DFT results

Co21Ga2B6 in Fm-3m was studied in r²SCAN, where its gallium site moment equals -0.05 μB and its boron site moment equals -0.09 μB.
B2 Fe2 N3 Y3 in I4/mmm was studied in r²SCAN, where its iron site moment equals 1.91 μB and its boron site moment equals -0.05 μB.
Within r²SCAN, Ag2 Cr3 S8 Ta1 in P222_1 is found to have a tantalum site moment of 0.06 μB.
Within r²SCAN, Sr2CuIO6 in I4/m is found to have a copper site moment of 0.11 μB.
Within r2SCAN+rVV10, Sr4P in Pm-3m is found to have a phosphorus site moment of 0.05 μB.
Within r2SCAN+U+rVV10, Rb2TlTiCl6 in Pmmn is found to have a titanium site moment of 0.83 μB.
As1 Ce1 Gd1 in I4/mmm was studied in r²SCAN, where its gadolinium site moment equals 7.26 μB and its arsenic site moment equals -0.07 μB.
Bi1 Ni1 O6 Sr2 in I4/m was studied in r2SCAN+U, where its nickel site moment equals 1.07 μB.
Pa2CHTe2 in Ibam was studied in r²SCAN, where its protactinium site moment equals 0.36 μB, its carbon site moment equals -0.05 μB and its tellurium site moment equals -0.03 μB.
Within r2SCAN+rVV10, C20H14MnO10 in P-1 is found to have a manganese site moment of 4.14 μB.
Within r2SCAN+rVV10, Ce1 Eu1 Li1 Se3 in Cmcm is found to have a cerium site moment of 1.03 μB and a europium site moment of 6.85 μB.
Within r²SCAN, Co2 Ni1 Pd6 in Fmmm is found to have a cobalt site moment of 2.27 μB and a nickel site moment of 1.02 μB.